Q: What does DFT-PBEsol give for w-Al0.75Sc0.25N:(Ti,C) with Ti substituting 8.33% of cations and C substituting 8.33% of anions (cell and ions relaxed to zero stress, one Al32Sc12Ti4C4N44 SQS cell, single ferroelectric domain) (remark: the same calculation in r2SCAN+rVV10 missed its lab check)?
A: The piezoelectric strain coefficient d33 is 27.7 pm/V, the piezoelectric strain coefficient d31 is -9.7 pm/V, the piezoelectric strain coefficient d15 is -2.1 pm/V and the piezoelectric strain coefficient d33,f of a laterally clamped film, along c is 14.55 pm/V.

Task: estimate the r²SCAN+rVV10 result for polar orthorhombic (space group No. 29) ZrO2 co-substituted with Y (6.25% of cation sites) and Ga (6.25% of cation sites) plus compensating O-site vacancies (3.12% of O sites) (fully relaxed, one Zr28Y2Ga2O62 special quasirandom structure (SQS), single-domain, x_1 along the long axis and x_3 along P, with P referenced to fluorite) (remark: not checked against measurements; functionals disagree widely).
Answer: piezoelectric strain coefficient d33 -7.3 pm/V and piezoelectric strain coefficient d33,f of a laterally clamped film, along c -6.34 pm/V

Task: estimate the DFT-r2SCAN result for (Zn, Si)-codoped w-Al0.75Sc0.25N with Zn on 4.17% and Si on 4.17% of cation sites (cell and ions relaxed to zero stress, one Al32Sc12Si2Zn2N48 SQS cell, single ferroelectric domain) (remark: the same calculation in r2SCAN+rVV10 missed its lab check).
Answer: piezoelectric strain coefficient d33 13.4 pm/V, piezoelectric strain coefficient d31 -5.0 pm/V, piezoelectric strain coefficient d15 -2.6 pm/V and piezoelectric strain coefficient d33,f of a laterally clamped film, along c 8.39 pm/V

Task: estimate the DFT-PBEsol result for polar o-HfO2 with 25% of the cations replaced by Sn (fully relaxed, one Hf24Sn8O64 special quasirandom structure (SQS), single-domain, x_1 along the long axis and x_3 along P, with P referenced to fluorite) (remark: not checked against measurements).
Answer: piezoelectric strain coefficient d33 -6.2 pm/V, piezoelectric strain coefficient d31 -21.6 pm/V, piezoelectric strain coefficient d32 0.3 pm/V, piezoelectric strain coefficient d15 -11.8 pm/V, piezoelectric strain coefficient d24 2.5 pm/V and piezoelectric strain coefficient d33,f of a laterally clamped film, along c -7.58 pm/V

Task: estimate the DFT-PBEsol result for (Mg, Si)-codoped w-Al0.75Sc0.25N with Mg on 4.17% and Si on 4.17% of cation sites (cell and ions relaxed to zero stress, one Al32Sc12Si2Mg2N48 SQS cell, single ferroelectric domain) (remark: the same calculation in r2SCAN+rVV10 missed its lab check).
Answer: piezoelectric strain coefficient d33 18.6 pm/V, piezoelectric strain coefficient d31 -6.8 pm/V, piezoelectric strain coefficient d15 -3.0 pm/V and piezoelectric strain coefficient d33,f of a laterally clamped film, along c 10.78 pm/V

Q: What does DFT-r2SCAN give for wurtzite GaN alloyed with Sc at 29.2% of the cation sites (cell and ions relaxed to zero stress, one Ga34Sc14N48 SQS cell, single ferroelectric domain) (remark: the same calculation in r2SCAN+rVV10 missed its lab check)?
A: The piezoelectric strain coefficient d33 is 9.2 pm/V, the piezoelectric strain coefficient d31 is -3.7 pm/V, the piezoelectric strain coefficient d15 is -3.1 pm/V and the piezoelectric strain coefficient d33,f of a laterally clamped film, along c is 5.76 pm/V.

Task: estimate the r²SCAN+rVV10 result for Gd,Ta-codoped polar orthorhombic HfO2 (Pca2₁) with 6.25% Gd and 6.25% Ta on the cation sites (fully relaxed, one Hf28Gd2Ta2O64 special quasirandom structure (SQS), single-domain, x_1 along the long axis and x_3 along P, with P referenced to fluorite) (remark: not checked against measurements).
Answer: piezoelectric strain coefficient d33 -2.4 pm/V, piezoelectric strain coefficient d31 -2.8 pm/V, piezoelectric strain coefficient d32 -1.8 pm/V, piezoelectric strain coefficient d15 -2.4 pm/V, piezoelectric strain coefficient d24 7.2 pm/V and piezoelectric strain coefficient d33,f of a laterally clamped film, along c -3.83 pm/V

Task: estimate the DFT-r2SCAN result for polar Pca2₁ HfO2 containing Cr on 12.5% of cation sites together with compensating O-site vacancies on 3.12% of O sites (fully relaxed, one Hf28Cr4O62 special quasirandom structure (SQS), single-domain, x_1 along the long axis and x_3 along P, with P referenced to fluorite) (remark: not checked against measurements).
Answer: piezoelectric strain coefficient d33 -1.4 pm/V, piezoelectric strain coefficient d31 -2.6 pm/V, piezoelectric strain coefficient d32 -1.5 pm/V, piezoelectric strain coefficient d15 -3.0 pm/V, piezoelectric strain coefficient d24 5.9 pm/V and piezoelectric strain coefficient d33,f of a laterally clamped film, along c -2.67 pm/V

Q: What does DFT-HSE06 give for polar Pca2₁ Hf0.5Zr0.5O2 containing Ho on 6.25% of cation sites together with compensating O-site vacancies on 1.56% of O sites (fully relaxed, one Hf15Zr15Ho2O63 special quasirandom structure (SQS), single-domain, x_1 along the long axis and x_3 along P, with P referenced to fluorite) (remark: not checked against measurements)?
A: The piezoelectric strain coefficient d33 is -1.5 pm/V, the piezoelectric strain coefficient d31 is -3.3 pm/V, the piezoelectric strain coefficient d32 is -2.1 pm/V, the piezoelectric strain coefficient d15 is -3.4 pm/V, the piezoelectric strain coefficient d24 is 6.4 pm/V and the piezoelectric strain coefficient d33,f of a laterally clamped film, along c is -3.08 pm/V.

Task: estimate the DFT-HSE06 result for (Ca, Zr)-codoped w-GaN with Ca on 12.5% and Zr on 12.5% of cation sites (cell and ions relaxed to zero stress, one Ga36Ca6Zr6N48 SQS cell, single ferroelectric domain) (remark: the same calculation in r2SCAN+rVV10 missed its lab check).
Answer: piezoelectric strain coefficient d33 8.7 pm/V, piezoelectric strain coefficient d31 -3.5 pm/V, piezoelectric strain coefficient d15 -3.3 pm/V and piezoelectric strain coefficient d33,f of a laterally clamped film, along c 5.59 pm/V

Q: What does r²SCAN+rVV10 give for polar Pca2₁ ZrO2 containing Sc on 18.8% of cation sites together with compensating O-site vacancies on 4.69% of O sites (fully relaxed, one Zr26Sc6O61 special quasirandom structure (SQS), single-domain, x_1 along the long axis and x_3 along P, with P referenced to fluorite) (remark: not checked against measurements; a more distorted form of the stress-free polar phase is lower; functionals disagree widely)?
A: The piezoelectric strain coefficient d33 is -0.1 pm/V and the piezoelectric strain coefficient d33,f of a laterally clamped film, along c is -0.12 pm/V.

Q: What does DFT-PBEsol give for wurtzite GaN alloyed with B at 12.5% of the cation sites (cell and ions relaxed to zero stress, one Ga42B6N48 SQS cell, single ferroelectric domain) (remark: the same calculation in r2SCAN+rVV10 missed its lab check; functionals disagree widely)?
A: The piezoelectric strain coefficient d33 is 1.6 pm/V and the piezoelectric strain coefficient d33,f of a laterally clamped film, along c is 1.07 pm/V.

Task: estimate the DFT (LDA) result for wurtzite GaN with O on 6.25% of the anion sites and compensating vacancies on 2.08% of the cation sites (stress-free, Ga47N45O3 cell, single domain) (remark: the same calculation in r2SCAN+rVV10 missed its lab check).
Answer: piezoelectric strain coefficient d33 2.8 pm/V, piezoelectric strain coefficient d31 -1.6 pm/V, piezoelectric strain coefficient d15 -3.7 pm/V and piezoelectric strain coefficient d33,f of a laterally clamped film, along c 2.03 pm/V

Task: estimate the DFT-PBEsol result for (Na, In)-codoped w-ZnO with Na on 4.17% and In on 4.17% of cation sites (cell and ions relaxed to zero stress, one Zn44Na2In2O48 SQS cell, single ferroelectric domain) (remark: the same calculation in r2SCAN+rVV10 missed its lab check).
Answer: piezoelectric strain coefficient d33 14.1 pm/V, piezoelectric strain coefficient d31 -6.8 pm/V, piezoelectric strain coefficient d15 -14.2 pm/V and piezoelectric strain coefficient d33,f of a laterally clamped film, along c 6.80 pm/V

Q: What does DFT-r2SCAN give for polar orthorhombic ZrO2 (Pca2₁) with N on 3.12% of anion sites, charge-compensated by vacancies on 1.56% of O sites (no applied stress, Zr32O61N2 model cell, single-domain crystal, axis convention: 1 the longest axis, 3 parallel to P on the fluorite-referenced branch) (remark: not checked against measurements)?
A: The piezoelectric strain coefficient d33 is -1.0 pm/V, the piezoelectric strain coefficient d31 is -3.0 pm/V, the piezoelectric strain coefficient d32 is -2.9 pm/V, the piezoelectric strain coefficient d15 is -2.9 pm/V, the piezoelectric strain coefficient d24 is 8.7 pm/V and the piezoelectric strain coefficient d33,f of a laterally clamped film, along c is -2.80 pm/V.

Q: What does DFT (LDA) give for wurtzite-type AlN with charge-balanced vacancy concentrations of 4.17% on the cation sublattice and 4.17% on the N sublattice (unstrained single-domain Al46N46 supercell)?
A: The piezoelectric strain coefficient d33 is 7.5 pm/V, the piezoelectric strain coefficient d31 is -2.8 pm/V, the piezoelectric strain coefficient d15 is -2.9 pm/V and the piezoelectric strain coefficient d33,f of a laterally clamped film, along c is 5.56 pm/V.